HSEsol run on Pb5S2Se3 (space group Immm), (100) surface, 8.5 Å film finished: EA = 3.43 eV
DFT (r2SCAN) run on H2Ra2Te, film with its surfaces parallel to the (101) planes, thickness ≈ 8 Å, indices referred to the ordered cell, I substituted for the outermost H finished: EA = 1.67 eV
DFT (r2SCAN) run on Mg2MnGaN4 (space group Pmn21), (110) surface, 8.5 Å film finished: EA = 3.11 eV
HISS run on Al4GaPSb4 (space group Imm2), (100) face, 4.3 Å thin film finished: EA = 3.57 eV
rSCAN run on MgSn5Te6 (space group C2/m), (010) face, 19.8 Å thin film finished: EA = 4.23 eV
HISS run on AsGa3InN3 (space group Cm), (010) face, 3.5 Å thin film finished: EA = 2.91 eV
DFT (PBEsol) run on ordered InP0.4As0.6 (space group C2), (100) face, 4.7 Å thin film finished: EA = 4.39 eV
DFT (r2SCAN) run on GaIn3SSe3, nanosheet finished: EA = 4.29 eV
HSE12 run on Nb3TeCl7, sheet (remark: doubtful) finished: EA = 4.24 eV
DFT (PBEsol) run on AuBr3K (space group C2/m), (100) face, 16.2 Å thin film finished: EA = 4.95 eV
hybrid DFT (HSE06) run on ordered CdS0.2Te0.8 (space group I-4m2), (100) face, 6.8 Å thin film finished: EA = 3.75 eV
DFT (r2SCAN) run on Pt2Se8SnTi (space group Cm), nanosheet, 1L nanosheet finished: EA = 4.86 eV